crystal	system	method	remark	result
amorphous In-Zn mixed oxide with a molar In-to-Zn ratio of 2:1	O atom (bonded to 4 In; 3.41 Å from the defect) at interstitial H (charge +1; as a hydroxyl; nearest metals Zn at 2.4 Å, In at 2.8 Å, In at 2.8 Å, In at 2.9 Å and In at 3.2 Å)	HSE06 on r2SCAN geometries	such values missed their lab check; a learned potential made the glass	oxygen-17 quadrupolar coupling C_Q 1.73 MHz
amorphous phase of In-Ga-Zn-O with 3:1:1 cation stoichiometry	O atom (bonded to 3 In and 1 Zn; to 3 In without the defect; 3.10 Å from the defect) at an O vacancy holding one H (charge -1; as H on metal; the missing O was bonded to 4 In; nearest metals In at 2.1 Å, In at 2.1 Å, In at 2.5 Å, In at 2.6 Å and In at 2.8 Å)	HSE06 on r2SCAN geometries	such values missed their lab check; a learned potential made the glass; it may ionize in a larger cell; metals trap two of the electrons, and in HSE06 such forms are almost never as stable as charge +1	oxygen-17 quadrupolar coupling C_Q 4.65 MHz
amorphous Ga-Zn mixed oxide with a molar Ga-to-Zn ratio of 1:5	O atom (bonded to 4 Zn; 3.15 Å from the defect) at interstitial H (charge -1; as H on metal; nearest metals Zn at 1.6 Å, Zn at 1.7 Å, Zn at 3.1 Å, Zn at 3.5 Å and Ga at 3.5 Å)	HSE06 on r2SCAN geometries	such values missed their lab check; a learned potential made the glass; usually not the lowest form at this charge; includes a lasting rearrangement of the glass	oxygen-17 quadrupolar coupling C_Q -2.71 MHz
amorphous In-Ga-Zn oxide (In:Ga:Zn = 10:1:1)	O atom (bonded to 4 In; 3.43 Å from the defect) at interstitial H (charge -1; as a hydroxyl; nearest metals Zn at 2.5 Å, In at 2.6 Å, In at 2.8 Å, In at 2.9 Å and In at 3.3 Å)	DFT (r2SCAN)	such values missed their lab check; a learned potential made the glass; it may ionize in a larger cell; metals trap two of the electrons, and in HSE06 such forms are almost never as stable as charge +1	oxygen-17 quadrupolar coupling C_Q 2.03 MHz; EFG asymmetry parameter η 0.52
amorphous phase of In-Ga-Zn-O with 1:3:6 cation stoichiometry	O atom (neighbours Ga at 1.90 Å (which has 5 O), Zn at 1.91 Å (3 O), Zn at 2.08 Å (5 O), In at 2.63 Å (7 O); 2.97 Å from the defect) at interstitial H (charge -1; as H on metal; nearest metals Zn at 1.6 Å, Zn at 1.8 Å, Ga at 2.5 Å, Zn at 3.1 Å and In at 3.2 Å)	HSE06 on r2SCAN geometries	such values missed their lab check; a learned potential made the glass; usually not the lowest form at this charge	oxygen-17 quadrupolar coupling C_Q -4.32 MHz; EFG asymmetry parameter η 0.79
amorphous In-Zn mixed oxide with a molar In-to-Zn ratio of 5:1	O atom (bonded to 3 In; 2.82 Å from the defect) at interstitial H (charge -1; as H on metal; nearest metals In at 1.8 Å, In at 1.9 Å, Zn at 2.2 Å, Zn at 3.5 Å and In at 3.5 Å)	DFT (r2SCAN)	such values missed their lab check; a learned potential made the glass; usually not the lowest form at this charge	oxygen-17 quadrupolar coupling C_Q 3.46 MHz; EFG asymmetry parameter η 0.16
amorphous Ga-Zn mixed oxide with a molar Ga-to-Zn ratio of 1:1	O atom (of a hydroxyl; neighbours Ga at 1.87 Å (which has 4 O), Zn at 2.10 Å (4 O); H at 0.961 Å; 0.96 Å from the defect) at interstitial H (charge -1; as a hydroxyl; nearest metals Ga at 2.4 Å, Ga at 2.6 Å, Zn at 2.7 Å, Ga at 2.8 Å and Ga at 2.8 Å)	HSE06 on r2SCAN geometries	such values missed their lab check; a learned potential made the glass; metals trap two of the electrons	oxygen-17 quadrupolar coupling C_Q -6.24 MHz; EFG asymmetry parameter η 0.65
amorphous phase of In-Ga-Zn-O with 1:3:2 cation stoichiometry	O atom (bonded to 2 Ga and 1 Zn at 1.84 to 2.00 Å), defect-free, melt-quenched sample 6	HSE06 on r2SCAN geometries	such values missed their lab check; a learned potential made the glass	oxygen-17 quadrupolar coupling C_Q 5.03 MHz
amorphous In-Ga oxide (In:Ga = 1:5)	O atom (bonded to 1 In and 2 Ga; 2.66 Å from the defect) at an O vacancy holding one H (charge +1; as H on metal; the missing O was bonded to 3 Ga; nearest metals Ga at 1.9 Å, Ga at 2.2 Å, Ga at 2.5 Å, Ga at 3.4 Å and Ga at 3.4 Å)	DFT (r2SCAN)	such values missed their lab check; a learned potential made the glass; includes a lasting rearrangement of the glass	oxygen-17 quadrupolar coupling C_Q 5.20 MHz; EFG asymmetry parameter η 0.75
amorphous In-Zn mixed oxide with a molar In-to-Zn ratio of 1:3	O atom (bonded to 1 In and 3 Zn; to 4 Zn without the defect; 3.24 Å from the defect) at interstitial H (charge -1; as a hydroxyl; nearest metals Zn at 2.2 Å, Zn at 2.4 Å, Zn at 2.5 Å, Zn at 2.5 Å and Zn at 2.6 Å)	HSE06 on r2SCAN geometries	such values missed their lab check; a learned potential made the glass; it may ionize in a larger cell; metals trap two of the electrons, and in HSE06 such forms are almost never as stable as charge +1; the sign means little, as η is near 1	oxygen-17 quadrupolar coupling C_Q -2.21 MHz
amorphous In-Ga-Zn oxide (In:Ga:Zn = 1:4:1)	O atom (bonded to 3 Ga at 1.82 to 1.99 Å), defect-free, quenched sample 7	HSE06 on r2SCAN geometries	such values missed their lab check; a learned potential made the glass	oxygen-17 quadrupolar coupling C_Q 4.06 MHz
amorphous In-Ga mixed oxide with a molar In-to-Ga ratio of 1:2	O atom (bonded to 2 In and 2 Ga; 3.91 Å from the defect) at interstitial H (charge -1; as a hydroxyl; nearest metals Ga at 2.4 Å, Ga at 2.5 Å, Ga at 2.7 Å, Ga at 2.8 Å and In at 3.2 Å)	LAK on r2SCAN geometries	such values missed their lab check; a learned potential made the glass; it may ionize in a larger cell; metals trap two of the electrons, and in HSE06 such forms are almost never as stable as charge +1	oxygen-17 quadrupolar coupling C_Q 2.44 MHz
amorphous Ga-Zn mixed oxide with a molar Ga-to-Zn ratio of 5:1	O atom (bonded to 2 Ga and 1 Zn; to 3 Ga and 1 Zn without the defect; 1.33 Å from the defect) at an O vacancy (charge +2; the missing O was bonded to 3 Ga and 1 Zn; nearest metals Ga at 1.9 Å, Ga at 2.3 Å, Zn at 2.5 Å, Ga at 2.8 Å and Ga at 3.0 Å)	HSE06 on r2SCAN geometries	such values missed their lab check; a learned potential made the glass; includes a lasting rearrangement of the glass	oxygen-17 quadrupolar coupling C_Q 5.06 MHz
amorphous phase of In-Ga-Zn-O with 5:1:6 cation stoichiometry	O atom (bonded to 2 In and 1 Zn; 1.52 Å from the defect) at interstitial H (charge +1; as a hydroxyl; nearest metals Zn at 2.2 Å, In at 2.5 Å, Zn at 2.5 Å, In at 2.5 Å and In at 2.6 Å)	HSE06 on r2SCAN geometries	such values missed their lab check; a learned potential made the glass	oxygen-17 quadrupolar coupling C_Q 4.18 MHz
amorphous In-Ga mixed oxide with a molar In-to-Ga ratio of 1:1	O atom (bonded to 1 In and 2 Ga at 1.89 to 2.17 Å), defect-free, melt-quenched sample 8	HSE06 on r2SCAN geometries	such values missed their lab check; a learned potential made the glass; the sign means little, as η is near 1	oxygen-17 quadrupolar coupling C_Q -4.38 MHz
amorphous In-Ga mixed oxide with a molar In-to-Ga ratio of 2:1	O atom (bonded to 2 In and 2 Ga at 1.85 to 2.29 Å), defect-free, melt-quenched sample 8	DFT (r2SCAN)	such values missed their lab check; a learned potential made the glass	oxygen-17 quadrupolar coupling C_Q -2.36 MHz; EFG asymmetry parameter η 0.55
amorphous Ga-Zn mixed oxide with a molar Ga-to-Zn ratio of 2:1	O atom (bonded to 3 Ga; 2.75 Å from the defect) at an O vacancy (charge +2; the missing O was bonded to 2 Ga and 1 Zn; nearest metals Ga at 2.3 Å, Ga at 2.5 Å, Ga at 2.6 Å, Zn at 3.1 Å and Ga at 3.4 Å)	HSE06 on r2SCAN geometries	such values missed their lab check; a learned potential made the glass	oxygen-17 quadrupolar coupling C_Q 6.08 MHz
amorphous phase of In-Ga-Zn-O with 2:1:3 cation stoichiometry	O atom (bonded to 1 In and 2 Zn at 1.92 to 2.13 Å), defect-free, melt-quenched sample 6	DFT (r2SCAN)	such values missed their lab check; a learned potential made the glass	oxygen-17 quadrupolar coupling C_Q -1.49 MHz; EFG asymmetry parameter η 0.24
amorphous In-Ga-Zn oxide (In:Ga:Zn = 1:1:2)	O atom (bonded to 1 Ga and 3 Zn at 1.86 to 2.00 Å), defect-free, quenched sample 7	HSE06 on r2SCAN geometries	such values missed their lab check; a learned potential made the glass	oxygen-17 quadrupolar coupling C_Q 1.68 MHz
amorphous phase of In-Ga-Zn-O with 3:2:1 cation stoichiometry	O atom (bonded to 2 Ga and 1 Zn at 1.86 to 1.99 Å), defect-free, melt-quenched sample 8	DFT (r2SCAN)	such values missed their lab check; a learned potential made the glass	oxygen-17 quadrupolar coupling C_Q 5.60 MHz; EFG asymmetry parameter η 0.67
amorphous In-Zn oxide (In:Zn = 1:1)	O atom (bonded to 3 In and 1 Zn; 2.69 Å from the defect) at an O vacancy (charge 0; the missing O was bonded to 2 In and 2 Zn; nearest metals In at 1.7 Å, In at 2.0 Å, Zn at 2.1 Å, Zn at 2.5 Å and In at 3.6 Å)	LAK on r2SCAN geometries	such values missed their lab check; a learned potential made the glass	oxygen-17 quadrupolar coupling C_Q -1.65 MHz
amorphous Ga-Zn mixed oxide with a molar Ga-to-Zn ratio of 1:2	O atom (bonded to 1 Ga and 3 Zn; 2.86 Å from the defect) at an O vacancy (charge 0; the missing O was bonded to 4 Zn; nearest metals Zn at 1.5 Å, Zn at 1.6 Å, Zn at 1.9 Å, Zn at 2.2 Å and Zn at 3.1 Å)	DFT (r2SCAN)	such values missed their lab check; a learned potential made the glass	oxygen-17 quadrupolar coupling C_Q 5.40 MHz; EFG asymmetry parameter η 0.71
Ga2O3 (amorphous)	O atom (bonded to 3 Ga at 1.87 to 1.93 Å) (the highest in coupling of 3 such), defect-free, melt-quenched sample 8	HSE06 on r2SCAN geometries	such values missed their lab check; a learned potential made the glass	oxygen-17 quadrupolar coupling C_Q 6.10 MHz
amorphous phase of In-Ga-Zn-O with 4:1:1 cation stoichiometry	O atom (bonded to 3 In; to 3 In and 1 Ga without the defect; 3.03 Å from the defect) at an O vacancy with one H 3.2 Å away (charge -1; as H on metal; the missing O was bonded to 2 In, 1 Ga and 1 Zn; the metals nearest to the vacant site are Ga at 1.5 Å, In at 1.9 Å, In at 2.1 Å, Ga at 3.7 Å and In at 3.8 Å)	DFT (r2SCAN)	such values missed their lab check; a learned potential made the glass; it may ionize in a larger cell; metals trap two of the electrons, and in HSE06 such forms are almost never as stable as charge +1; includes a lasting rearrangement of the glass	oxygen-17 quadrupolar coupling C_Q -5.25 MHz; EFG asymmetry parameter η 0.45